Computed values

Q: What does HSE give for a neutral Zn-on-Rh antisite in TaRhCoZn in I-4m2 (32-atom cell, from the pure elements) (remark: doubtful: it includes the strain energy of another functional's geometry)?
A: The defect formation energy is 2.6 eV.

Q: What does PET-MAD-S 1.6 (machine-learned potential) give for a neutral vacant Te site (VTe) (5-fold site) in La₄Te₇ in Cmm2 (33-atom cell, La-rich)?
A: The defect formation energy is 0.4 eV.

Q: What does HSE give for a neutral Sn-on-Ti antisite in TiRh2Sn in I4/mmm (32-atom cell, from the pure elements) (remark: doubtful: it includes the strain energy of another functional's geometry)?
A: The defect formation energy is 2.4 eV.

Task: estimate the r²SCAN result for a neutral Zr-on-Pd antisite defect (ZrPd) (site 2 of 5) in Sc₃ZrPd₁₂ in P4/mmm (32-atom cell, from the pure elements).
Answer: defect formation energy 1.9 eV